First-principles data

| compound | space group | case | method | result | expt. |
|---|---|---|---|---|---|
| CrPd4Au3 | I4/mmm, No. 139 | ferromagnetic (110) planes stacked antiferromagnetically | PBEsol | density 14.52 g/cm³; mean distance to the nearest neighbour 2.744 Å | - |
| TaAu3 | I4/mmm, No. 139 | - | r²SCAN | density 18.58 g/cm³; mean distance to the nearest neighbour 2.845 Å; lattice constant a 4.305 Å; lattice constant c 7.443 Å; mean distance from the Au site to its 12 nearest neighbours 2.912 Å | - |
| Hf2ZrSiSe8 | P-42m, No. 111 | - | HSE06 | density 6.850 g/cm³; mean distance to the nearest neighbour 2.520 Å; lattice constant a 6.433 Å; lattice constant c 6.492 Å; mean distance from the Se site to its first shell of neighbours 2.577 Å | - |
| W2Ir3Ru3 | P-3m1, No. 164 | - | r²SCAN | density 18.21 g/cm³; mean distance to the nearest neighbour 2.671 Å; lattice constant a 5.479 Å; lattice constant c 8.750 Å; mean distance from the W site to its 12 nearest neighbours 2.721 Å | - |
| MgNiC2 | P4/nmm, No. 129 | - | r²SCAN | density 4.326 g/cm³; mean distance to the nearest neighbour 1.731 Å; lattice constant a 3.345 Å; lattice constant c 7.344 Å; mean distance from the Mg site to its 5 nearest neighbours 2.344 Å | - |
| Ti3CrCN | Amm2, No. 38 | - | PBEsol | density 5.285 g/cm³; mean distance to the nearest neighbour 1.995 Å; lattice constant a 2.987 Å; lattice constant b 6.988 Å; lattice constant c 6.672 Å; mean distance from the Cr site to its 3 nearest neighbours 1.946 Å | - |
| Ni7AlGe2 | I4/mmm, No. 139 | - | r²SCAN | density 7.898 g/cm³; mean distance to the nearest neighbour 2.357 Å; lattice constant a 3.688 Å; lattice constant c 18.03 Å; mean distance from the Ni site to its first shell of neighbours 2.534 Å | - |
| scandium monobismuthide (ScBi) | Pm-3m, No. 221 | - | r²SCAN | density 8.220 g/cm³; mean distance to the nearest neighbour 3.218 Å; lattice constant a 3.716 Å; mean distance from the Bi site to its 8 nearest neighbours 3.218 Å | - |
| ordered Ba1.5Sr0.5NiAsO6 | P-4m2, No. 115 | - | r²SCAN | density 6.723 g/cm³; mean distance to the nearest neighbour 2.067 Å; lattice constant a 5.514 Å; lattice constant c 7.789 Å; mean distance from the As site to its 6 nearest neighbours 1.889 Å | - |
| wurtzite mercury(II) telluride | P63mc, No. 186 | - | PBEsol | density 7.866 g/cm³; mean distance to the nearest neighbour 2.821 Å; lattice constant a 4.603 Å; lattice constant c 7.553 Å; mean distance from the Hg site to its 4 nearest neighbours 2.823 Å | HgTe (F-43m): density 8.079 g/cm³ (single crystal, 290 K) |
| PdAuGa2 | P4/mmm | - | r²SCAN | density 11.72 g/cm³; mean distance to the nearest neighbour 2.703 Å; mean distance from the Au site to its 14 nearest neighbours 2.946 Å | - |
| InBN2 | P-3m1, No. 164 | - | PBEsol | density 5.030 g/cm³; mean distance to the nearest neighbour 1.599 Å; lattice constant a 3.621 Å; lattice constant c 8.934 Å; mean distance from the B site to its 5 nearest neighbours 1.835 Å | - |
| pyrite-type platinum dinitride | - | -1.6% isotropic strain within the (001) plane | HSE06 | density 13.93 g/cm³; mean distance to the nearest neighbour 1.618 Å; shortest distance from Pt to its first shell of neighbours 2.035 Å; longest distance from Pt to its first shell of neighbours 2.065 Å; strain normal to the (001) plane 0.414 % | - |
| Hf5Ga2B3 | R-3m, No. 166 | - | r²SCAN | density 10.56 g/cm³; mean distance to the nearest neighbour 2.468 Å; lattice constant a 3.366 Å; lattice constant c 51.17 Å; mean distance from the B site to its 6 nearest neighbours 2.363 Å | - |
| Ba3SrRh2O9 | P-3m1, No. 164 | - | r²SCAN | density 6.042 g/cm³; mean distance to the nearest neighbour 2.136 Å; lattice constant a 5.757 Å; lattice constant c 8.133 Å; mean distance from the Rh site to its 6 nearest neighbours 1.965 Å | - |
| ordered ZnGeAs1.5P0.5 | C2, No. 5 | - | r²SCAN | density 5.053 g/cm³; mean distance to the nearest neighbour 2.386 Å; lattice constant a 12.40 Å; lattice constant b 5.626 Å; lattice constant c 5.605 Å; β of the conventional cell 116.6 ° | - |
| fcc copper | - | - | PBEsol | density 9.306 g/cm³; mean distance to the nearest neighbour 2.522 Å; lattice constant a 3.566 Å; mean distance from the Cu site to its 12 nearest neighbours 2.522 Å | density 8.93 g/cm³ (wire), a = 3.6 Å (fcc, 293 K) |
| Cr3FeCo4 | P21/m, No. 11 | - | r²SCAN | density 8.999 g/cm³; mean distance to the nearest neighbour 2.403 Å; lattice constant a 5.826 Å; lattice constant b 4.876 Å; lattice constant c 5.837 Å; β of the conventional cell 94.98 ° | - |
| GeOTe | P21/m, No. 11 | - | rev-vdW-DF2 | density 5.453 g/cm³; mean distance to the nearest neighbour 2.241 Å; lattice constant a 5.982 Å; lattice constant b 3.516 Å; lattice constant c 6.622 Å; β of the conventional cell 109.0 ° | - |
| ordered Hf0.5Zr0.5Si0.5Ge0.5 | P21/m, No. 11 | - | r²SCAN | density 8.648 g/cm³; mean distance to the nearest neighbour 2.609 Å; lattice constant a 5.324 Å; lattice constant b 3.773 Å; lattice constant c 7.560 Å; β of the conventional cell 110.5 ° | - |
| Mg4PbSiO8 | P3m1, No. 156 | - | HSE06 | density 4.742 g/cm³; mean distance to the nearest neighbour 1.882 Å; lattice constant a 6.058 Å; lattice constant c 5.074 Å; mean distance from the Pb site to its 4 nearest neighbours 2.034 Å | - |
| ZnBi2O6 | C2/m | - | r²SCAN | density 7.976 g/cm³; mean distance to the nearest neighbour 1.997 Å; lattice constant a 10.45 Å; lattice constant b 3.997 Å; lattice constant c 6.440 Å; β of the conventional cell 116.3 ° | - |
| CuBGe4N4 | P-43m, No. 215 | - | HSE06 | density 2.596 g/cm³ | - |
| CuOBr | Pna21 | - | r2SCAN+D3(BJ) | density 4.484 g/cm³; mean distance to the nearest neighbour 2.008 Å; lattice constant a 11.06 Å; lattice constant b 6.704 Å; lattice constant c 12.74 Å; mean distance from the Br site to its first shell of neighbours 2.364 Å | - |